DFT results

Manganese-site silver (Ag_{Mn}) in manganese bismuth sulfide (MnBi2S4) (I41/amd) (substitution level 1/4) was studied in LDA, where its net spin magnetic moment per cell equals 4 μ_B and its maximum spin magnetic moment on a single atom equals 4.386 μ_B.

Within r²SCAN, a neutral missing magnesium atom (v_{Mg}) in rubidium magnesium manganese fluoride (Rb2MgMnF6) (Fm-3m) (cell size N_atoms = 40) is found to have a net spin magnetic moment per cell of 18 μ_B and a maximum spin magnetic moment on a single atom of 4.460 μ_B.

Iridium-site ruthenium (Ru_{Ir}) in cesium iridium oxide (Cs3IrO4) (I4/mmm) (substitution level 1/4) was studied in r²SCAN+rVV10, where its net spin magnetic moment per cell equals 7 μ_B and its maximum spin magnetic moment on a single atom equals 0.787 μ_B.

Within AM05+U, N substituting for O (next to 3 Mg and 3 Zn) in MgZn3O4 (P21/m) (1 in 16) is found to have a net spin magnetic moment per cell of 0.997 μ_B and a maximum spin magnetic moment on a single atom of 0.398 μ_B.

Within LDA, a neutral arsenic antisite on the aluminum site (As_{Al}) (site 2 of 2) in GaAl2BAs4 (R3m) (cell size N_atoms = 32) is found to have a net spin magnetic moment per cell of 0.000 μ_B and a maximum spin magnetic moment on a single atom of 0.000 μ_B.

Within r²SCAN+rVV10, zinc-site iron (Fe_{Zn}) (site 1 of 3) in alpha-Zn3BPO7 (substitution level 1/12) is found to have a net spin magnetic moment per cell of 4 μ_B and a maximum spin magnetic moment on a single atom of 3.494 μ_B.

A neutral missing bromine atom (v_{Br}) in Ca2H3Br (P-3m1) (cell size N_atoms = 54) was studied in LDA, where its net spin magnetic moment per cell equals 1 μ_B and its maximum spin magnetic moment on a single atom equals 0.090 μ_B.

Within r²SCAN, neutral interstitial copper (Cu_{i}) in K4HClBr2 (P2/m) (cell size N_atoms = 32) is found to have a net spin magnetic moment per cell of 1 μ_B and a maximum spin magnetic moment on a single atom of 0.099 μ_B.

Within r²SCAN, magnesium-site silver (Ag_{Mg}) (site 1 of 2) in beta-magnesium molybdate (substitution level 1/4) is found to have a net spin magnetic moment per cell of 1 μ_B and a maximum spin magnetic moment on a single atom of 0.492 μ_B.

Within r²SCAN, silver-site lead (Pb_{Ag}) (3-fold site) in Ag2VAsO6 (P-1) (substitution level 1/8) is found to have a net spin magnetic moment per cell of 1 μ_B and a maximum spin magnetic moment on a single atom of 0.663 μ_B.

A neutral missing iron atom (v_{Fe}) in barium strontium iron oxide (Ba3SrFe2O9) (P-3m1) (cell size N_atoms = 45) was studied in MS-B86bl (remark: not the ground state), where its net spin magnetic moment per cell equals 20 μ_B and its maximum spin magnetic moment on a single atom equals 2.324 μ_B.

Within PBE0, a neutral P vacancy (next to 3 Al and 1 Ga) in GaAlP2 (P3m1) (36-atom cell) is found to have a net spin magnetic moment per cell of 1 μ_B and a maximum spin magnetic moment on a single atom of 0.199 μ_B.